First-principles data

Q: What does r2SCAN meta-GGA give for Sc2In2Ta2N3 (scandium indium tantalum nitride) in P-3m1?
A: The ΔEf is -1.3 eV/atom.

Task: estimate the r2SCAN meta-GGA result for SnIrBr5 (tin iridium bromide) in P21.
Answer: density 4.86 g/cm^3 and E_coh 3.04 eV/atom

Task: estimate the r2SCAN meta-GGA result for Li18CaMg2Hf6Zr6N24 in C2/m.
Answer: theoretical energy gap 1.4 eV

Q: What does r2SCAN+rVV10 give for intermetallic Zn2Al in P-3m1?
A: The net spin moment is 0.0 μB/atom.

Task: estimate the revTPSS result for intermetallic La2Ir in R-3m.
Answer: density 8.51 g/cm^3 and DOS(EF) 1.05 per eV per atom

Task: estimate the r2SCAN meta-GGA result for Ba7Zr8O24 in Pm-3m.
Answer: ΔEf -3.5 eV/atom

Task: estimate the r2SCAN meta-GGA result for TiFeCoSi (titanium iron cobalt silicide) in R-3m.
Answer: volume 12 Å³ per atom

Q: What does r2SCAN meta-GGA give for neutral Vac_Te in Sr3GaTe4 (strontium gallium telluride) in R-3m?
A: The M_tot(with vacancy) − M_tot(pristine) is 0.00 μB.

Task: estimate the GGA-PBEsol result for the (116) surface plane of AcCuSb2 (actinium copper antimonide) in I4/mmm.
Answer: electron work function 3.7 eV

Task: estimate the DD-r2SCANH result for AlScO3 perovskite in Pnma.
Answer: excess of the smallest direct bandgap over the fundamental bandgap at the DD-r2SCANH level 0.15 eV

Task: estimate the r2SCANh result for RbZr2N3 (rubidium zirconium nitride) in I4/mmm.
Answer: theoretical energy gap 2.1 eV

Task: estimate the r2SCAN+rVV10 result for the (110) surface of K4ZnSe3 in P21/m.
Answer: surface energy σ 0.3 J/m²

Task: estimate the HSE06 hybrid DFT result for La2H2TeF2 in R-3m.
Answer: ΔEf -2.4 eV/atom

Task: estimate the r2SCAN meta-GGA result for intermetallic Ti7Al13 in P4/mmm (remark: the magnetic order is undecided).
Answer: maximum atomic magnetic moment μ_max 0.48 μB, magnetic polarization J 0.04 T, abs(P(EF)) 6 % and energy change from FM to the most stable non-FM ordering 0.0 meV per magnetic atom

Q: What does r2SCAN meta-GGA give for intermetallic La2Rh in R-3m?
A: The bulk modulus is 26 GPa.

Task: estimate the r2SCAN meta-GGA result for HfNI in R-3m.
Answer: rigidity modulus 20 GPa and E-modulus 50 GPa